Computed values

When ordered W$_{0.5}$Mo$_{0.5}$N [P$\bar{3}$m1] is calculated with PET-OMAD-S (machine-learned potential), the V/N is 9.9 Å3/atom.